Computed values

* trigonal MgO$_3$Zn$_2$ (P3m1): DFT-PBEsol average volume per atom 12 A^3/atom
* tetragonal Al$_3$As$_5$Ga$_2$ (I-4m2), pressurized to 6 GPa: DFT-PBE reciprocal of the direction-averaged inverse hole effective mass 0.202 m_e